Computed values

Q: What does DFT-HSE06 give for K2AsP (space group P212121)?
A: The calculated min. direct gap is 1.54 eV, the density ρ is 2.56 g/cc and the ΔE vs. competing phases is 9 meV/atom.

In the lab, SeO2 (P42/mbc) shows a density of 4.161 g/cm³ (selenolite, tetragonal, 299 K, X-ray diffraction).
Task: estimate the HSE06+D3 result for alpha-selenium dioxide.
Answer: calculated min. direct gap 5.46 eV, density ρ 4.27 g/cc and ΔE vs. competing phases -202 meV/atom

Q: What does DFT-HSE06 give for Mg2FeH6 (space group Fm-3m)?
A: The calculated min. direct gap is 4.25 eV.

Q: What does r2SCAN+rVV10 give for tetragonal barium gallium telluride BaGa2Te4 (space group P4/nbm, tetragonal)?
A: The calculated min. direct gap is 0.78 eV.